{"compound": "Cs2AgCuO2", "space_group": "C2/m, #12", "method": "MACE-MPA-0 (machine-learned potential)", "VRH shear modulus G [GPa]": 5.45, "aggregate Young's modulus Y (VRH) [GPa]": 14.85, "Poisson's ratio from the Hill-averaged bulk and shear moduli": 0.362, "speed of sound (longitudinal, polycrystalline) [km/s]": 2.370, "speed of sound (shear waves, polycrystal) [km/s]": 1.102, "θD^el [K]": 120.3}